| Compound | Case | Method | Remark | Result |
|---|---|---|---|---|
| C on O's site with added H near the interface of amorphous Al2O3 on β-Ga2O3(-201) | depth 0.8 Å in β-Ga$_{2}$O$_{3}$ (from interface 1) | HSE06 | one site in one model; the passivant doesn't stay bonded at the defect; this method missed its lab check | isotropic C-13 hyperfine coupling of the atom with the most spin (charge state +4) 48.3 MHz |
| C on Ga's site with added H near the interface of SiO2 on the polar faces of GaN | d = 3.7 Å into GaN, interface 1: Ga-polar GaN(0001)/SiO$_{2}$ | HSE06 | one site in one model; the passivant doesn't stay bonded at the defect; this method missed its lab check | isotropic C-13 hyperfine coupling of the atom with the most spin (charge state +1) 209.9 MHz |